DFT results

CaPd<sub>2</sub>As<sub>2</sub> (P4/nmm) / r²SCAN / Pd 4d PDOS per atom integrated over occupied states: 9.3 / centroid of the occupied Pd 4d PDOS (E<sub>F</sub> = 0): -3.51 eV / As 4s PDOS per atom integrated over occupied states: 1.7 / centroid of the occupied As 4s PDOS (E<sub>F</sub> = 0): -11.33 eV / As 4p PDOS per atom integrated over occupied states: 3.8 / centroid of the occupied As 4p PDOS (E<sub>F</sub> = 0): -3.73 eV
Y<sub>2</sub>FePdC (P4/mmm) / r²SCAN / bulk elastic modulus: 107 GPa
Ti<sub>4</sub>MnCo (P4/mmm) / r²SCAN / interband ε<sub>2</sub> at 3 eV: 16 / interband ε<sub>2</sub> at 5 eV: 8.0
Sc6RuBi2 (P-62m) / r²SCAN / electronic density of states at the Fermi level N(E<sub>F</sub>): 0.70 per eV per atom
LaAu<sub>5</sub>Ga<sub>2</sub>Sn (P4/mmm) / r²SCAN / reflectance at 450 nm: 55 % / reflectance at 550 nm: 55 % / reflectance at 633 nm: 55 % / reflectance at 650 nm: 56 %
NaAgTiBr<sub>6</sub> (P312) / r²SCAN+rVV10 / electric field gradient (EFG) V<sub>zz</sub> at sodium nuclei: -0.057 ×10²¹ V/m² / asymmetry parameter η of the Na EFG tensor: 0.00 / magnitude of C<sub>Q</sub>(Na): 0.144 MHz / frequency of the uppermost Na NQR line: 0.072 MHz / electric field gradient (EFG) V<sub>zz</sub> at silver nuclei: 1.50 ×10²¹ V/m² / asymmetry parameter η of the Ag EFG tensor: 0.00
indium(III) molybdate (Pbcn) / r²SCAN / average volume of indium atoms by Bader partitioning: 11.4 Å³ / average volume of molybdenum atoms by Bader partitioning: 11.5 Å³ / average volume of oxygen atoms by Bader partitioning: 18.6 Å³
Mn<sub>2</sub>TiO<sub>6</sub> (P-31m) / r²SCAN+U / m<sub>e</sub>* (DOS): 4.3 mₑ / effective density of states for electrons at T = 300 K: 2.2e+20 per cm³ / energy separation to the next conduction band of the same spin: 0.00 eV / hole eff. mass: 2.1 mₑ / m<sub>h</sub>* (DOS): 8.5 mₑ / effective density of states in the valence band at 300 K: 6.2e+20 per cm³
RhPd<sub>2</sub>Ga<sub>8</sub> (C2/m) / r²SCAN / elastic stiffness constant C<sub>11</sub>: 151 GPa / elastic stiffness constant C<sub>12</sub>: 78.2 GPa / elastic stiffness constant C<sub>13</sub>: 66.8 GPa / elastic stiffness constant C<sub>22</sub>: 142 GPa / elastic stiffness constant C<sub>23</sub>: 86.6 GPa / elastic stiffness constant C<sub>33</sub>: 173 GPa
Nb<sub>5</sub>Mo<sub>3</sub> (P4/mmm) / r²SCAN / modulus of elasticity in shear: 61.0 GPa / E: 167 GPa / Poisson's ratio ν: 0.37 / density ρ: 9.17 g/cc / hydrostatic bulk modulus: 208 GPa / universal anisotropy index A^U: 1.5
C<sub>5</sub>H<sub>7</sub>NO (P2<sub>1</sub>/c) / r²SCAN+rVV10 / magnitude of C<sub>Q</sub>(N): 2.67 MHz / frequency of the uppermost N NQR line: 2.29 MHz
rhombohedral double perovskite Ba<sub>2</sub>BiSbO<sub>6</sub> / r²SCAN + SOC / magnitude of the valence-band spin splitting: 0.00 meV / valence-band spin-splitting coefficient α: 0.00 eV Å / spin splitting Δ<sub>CB</sub>: 0.00 meV / conduction-band spin-splitting coefficient α: 0.00 eV Å